Computed values

GaN (gallium(III) nitride), Cd_Ga-Cd_Ga associate, q = +1, S = 3/2, approximately C1 symmetry
functional: DD-PBE0 on HSE06 geometries
net spin on all the Cd atoms: 0.13 electrons
net spin on all the Ga atoms: -0.07 electrons
net spin on all the N atoms: 2.94 electrons

carbon interstitial at the coincident-site interface joining B20 CoSi(001) to the N-terminated TiN(111) face, areal solute density 1/1.15 nm⁻², commensurate 6:15 surface cells, θ = 0°, ε(TiN) = 1.5%, -2.4%
functional: RPBE
remark: not checked against measurements; an idealized interface, with no sites tried inside the TiN; the host has moments that may be an artifact; the interface was relaxed in a higher electronic state
segregation energy from an interstitial site in bulk CoSi (negative if bound) (most stable site): -3.73 eV

Hf at the (11-22)[1-100] symmetric tilt grain boundary in hcp Ru, one solute atom per 0.95 nm²
functional: r2SCAN
remark: this method missed its lab check
segregation energy from a substitutional site in bulk Ru (negative if bound) (most stable site): -0.54 eV

gas-phase reaction CH2CCHCHCHCCH → CH2CCHCCCCH + H2
functional: rev-vdW-DF2//PBE0-D3(BJ)
remark: not checked against measurements
reaction enthalpy at 298 K: 163.3 kJ/mol

vitreous GeSe, reaction Ge-Se + NH3 → Ge-NH2 + H-Se of one molecule with one Ge-Se bond, single 2.5 Å bond picked for low TS energy, attacked Ge 2-fold coordinated by Se, leaving Se 2-fold coordinated by Ge, bond angle at that Se 93°
functional: r²SCAN on r²SCAN+rVV10 geometries
remark: barely checked against measurements; a learned potential made the glass; probably about 0.2 eV too low, to judge by coupled cluster on molecules; the attacked bond doesn't fully break
transition-state energy (relative to the free gas and the empty glass): 1.51 eV
activation barrier (from the molecule's lowest state beside the bond): 1.81 eV

vapor-phase conversion of PtCl2(CO)2 into PtHBrCl2(CO)2 via HBr oxidative addition
functional: ωB97X-D3(BJ)
activation entropy at 298 K and 1 bar (from separated reactants, singlet path): -137.3 J/(mol K)
zero-point contribution to the activation enthalpy (from separated reactants, singlet path): -0.5 kJ/mol

cubic BN (F-43m) with C at 1.56% of the B positions and a dopant density of 1.3 × 10²¹ /cm³, neutral dopants in a periodic supercell, lattice constants fixed at the undoped r2SCAN values, 3m site symmetry, without SOC
functional: LAK on r²SCAN geometries
remark: not checked against measurements
share of the conduction band edge on C: 5.1 %
spin splitting of the conduction band edge (minority minus majority): -0.145 eV

Ge substituting for Mo in amorphous Mo2C, avg. over sites
functional: r2SCAN
remark: a learned potential made the glass
Bader charge of Ge: -0.42 e
Bader volume of Ge: 15.6 Å³
magnetic moment of Ge: 0 μB
distance from Ge to its nearest atom: 2.54 Å

interstitial molecular N2 in amorphous In-Ga-Zn-O with In:Ga:Zn of 1:1:4
functional: DD-PBE0
remark: a learned potential made the glass; not checked against measurements; a lower hop is often missed; one hop doesn't show how mobile it is
standard deviation over sites beside voids of the lowest single-hop barrier (charge 0, N2 moves to another place): 0.63 eV

threefold-coordinated Si site (two Si neighbors, one O neighbor) with Cl added to its dangling bond near the HfSiO4/Si(001) boundary, d = 0.7 Å into Si, interface 1: upper Si(001)/HfSiO4
functional: HSE06
remark: one site in one model; the site was built around H, so may be tight; a lower structure may be missing; not checked against measurements
binding energy (positive if bound) relative to a free Cl atom (charge 0 before and after): 3.87 eV
binding energy (positive if bound) relative to a free Cl atom (Fermi level at the VBM of Si): 3.51 eV
binding energy (positive if bound) relative to a free Cl atom (Fermi level at mid-gap of Si): 3.87 eV
binding energy (positive if bound) relative to a free Cl atom (Fermi level at the CBM of Si): 3.80 eV

bare (101) surface of anatase TiO2, reaction MeOH → OMe* + H* (dissociative adsorption), A_cell = 1.16 nm²
functional: transition-state theory on RPBE//r²SCAN+rVV10
remark: r2SCAN+rVV10 missed its lab check on barriers
log10 of the rate of crossing the barrier in s⁻¹ (from the gas at 1 Torr, per free site, 400 °C): 0.3
log10 of the rate constant of crossing the barrier in s⁻¹ (from the adsorbed state, 100 °C): 6.0
log10 of the rate constant of crossing the barrier in s⁻¹ (from the adsorbed state, 200 °C): 7.4
log10 of the rate constant of crossing the barrier in s⁻¹ (from the adsorbed state, 300 °C): 8.3
log10 of the rate constant of crossing the barrier in s⁻¹ (from the adsorbed state, 400 °C): 9.0

the reaction SiHCl3* → SiHCl2* + Cl* on Si-terminated tetragonal WSi2(112) precovered with 6.4 Br per nm², 1.24 nm² cell
functional: optB88-vdW//rev-vdW-DF2
remark: the same calculation in rev-vdW-DF2 missed its lab check on clean surfaces' barriers; the surface itself rearranges; the layer has a lower arrangement that the search missed; the barrier may be too high, as the path starts above the reactants' lowest state; the layer rearranges into a higher form than its reference, and a lower one may exist
activation barrier from the adsorbed reactant: 2.05 eV

W5Si3 (I4/mcm), W5Si3-type structure, in tension along [001], other stresses relaxed
functional: r2SCAN
strain energy (at 1% tensile strain): 1.6 meV/atom
strain energy (at 2.5% tensile strain): 9.3 meV/atom
strain energy (at 5% tensile strain): 33.0 meV/atom

substitutional nitrogen (N_O) near the interface in an amorphous HfO2-on-In3GaZn2O8 stack, both layers amorphous, 6.4 Å from interface 1 in a-In3GaZn2O8, coordinated by 1 Ga, 2 In and 1 Zn
functional: HSE06
remark: one site in one model
net spin moment (charge state 0): 1 μB
length of the N atom's shortest bond, to Ga (charge state 0): 1.881 Å
intrinsic atomic orbital (IAO) charge of the N atom (charge state 0): -0.70 e
largest Hirshfeld spin of one atom, on N (charge state 0): 0.76 μB

amorphous InGaZnO4 with 6.9 OH per nm², band of the bend of OH bonded to two Zn (mixed with the bend of OH bonded to Ga; the higher in wavenumber of 2 such; one mode per cell) at the reacting site before the step O-H* + O-AlMe2* → (O)2AlMe* + CH4 (earlier: AlMe3 monomer binds at O-H and loses Me as CH4), 1.2 nm² cell
functional: rev-vdW-DF2
remark: not checked against measurements; one small patch, and a learned potential made the glass
infrared intensity (per cell, field normal to the surface): 0.1 km/mol

ZrSiO4 (zirconium orthosilicate) (I4_1/amd, tetragonal), P_Si center, charge -1, atom: P with 3 O at 1.56 to 1.59 Å and 1 Si at 2.32 Å, part of the defect
functional: HSE06 ΔSCF on r²SCAN geometries
remark: such values missed their lab check, which had only other elements
core-level P 2p binding-energy shift (relative to P on Si's site at charge +1): -2.67 eV

amorphous In-Zn oxide (In:Zn = 1:5), O atom (bonded to 1 In and 3 Zn; 3.72 Å from the defect) at an O vacancy (charge +2; the missing O was bonded to 4 Zn; nearest metals Zn at 1.9 Å, Zn at 2.0 Å, Zn at 2.1 Å, Zn at 2.9 Å and Zn at 3.3 Å)
functional: LAK on r²SCAN geometries
remark: such values missed their lab check; a learned potential made the glass
quadrupole coupling C_Q of ¹⁷O: 1.26 MHz

non-crystalline In-Zn oxide of metal composition In:Zn = 1:2, Zn atom (bonded to 4 O; 3.60 Å from the defect) at an O vacancy with two H 4.1 and 4.2 Å away (charge 0; as two H on metals; the missing O was bonded to 4 In; the metals nearest to the vacant site are In at 2.3 Å, In at 2.6 Å, In at 2.6 Å, In at 2.8 Å and Zn at 3.0 Å)
functional: r2SCAN
remark: not checked against measurements; a learned potential made the glass; with the core hole its sign may differ
initial-state Zn 1s binding-energy shift (relative to its element's mean in the defect-free film): 0.28 eV
initial-state Zn 1s binding-energy shift (relative to the same atom without the defect): 0.01 eV

a single Sb adatom at a close-packed step of Cu(100)
functional: PBEsol
energy at the step's foot relative to the terrace: -0.347 eV

aqueous-phase [Pb(H3SiO4)(OH)(H2O)2], seesaw, singlet, ligand bound by 1 O, protonated at O ×3; ligand, in any protonation state: silicate
functional: ωB97M-V/SMD//B3LYP-D4 with 12 explicit outer waters
total intrinsic atomic orbital charge on the outer waters: 0.00 e

W(110)-(2×1)-O with O in threefold hollows at half-monolayer coverage, band of the rock of CH3 bonded to Si (mixed with the antisymmetric Si-C stretch of CH3 bonded to Si; the 3rd highest in wavenumber of 3 such; 3 modes per cell) at the reacting site after the step SiMe3(NMe2) → SiMe3* + NMe2*, 1.1 nm² per periodic cell
functional: r²SCAN+rVV10
remark: not checked against measurements; the product may have lower forms
infrared intensity (per cell, field normal to the surface): 0.1 km/mol

SiC (P63mc), Sc on Si's site at the Si core of the basal 90° Shockley partial, 4H polytype, Burgers vector 1/3⟨1-100⟩, line along ⟨11-20⟩, glide plane (0001), core structure: glide set, with the double-period reconstruction, one defect per 12.3 Å of line
functional: r2SCAN
remark: not checked against measurements
transition level above the bulk valence band (+1/0, at the core): 1.11 eV
transition level above the bulk valence band (0/-1, at the core): 1.20 eV
transition level above the bulk valence band (0/-1, in the bulk): 0.23 eV

free-standing (101) slab of tetragonal (P42/nmc) ZrO2 with 6 cation layers, hkl for a 3.6 × 3.6 × 5.2 Å cell, bare, 1 × (Zr → Be) and 1 V_O per 45 Å² cell, dopants mid-slab
functional: r²SCAN+rVV10
remark: not checked against measurements; the doped film is only metastable
mean effective coordination number of Be: 4.0
mean bond length of Be: 1.692 Å
mean Bader charge of Be: 1.74 e
shortest distance from Be to O vacancy: 2.86 Å
mean change in the bond vectors far from the dopants: 0.14 Å

AlH2(acac) adsorbed on Al-terminated NiAl(100), acac: acetylacetonate
functional: rev-vdW-DF2
remark: this method missed its lab check on binding energies; a bond is so stretched that an adsorbate may be little more than its pieces
harmonic free energy of adsorption at 10 Pa (200 °C): -2.15 eV
harmonic free energy of adsorption at 10 Pa (300 °C): -1.82 eV
harmonic free energy of adsorption at 10 Pa (400 °C): -1.50 eV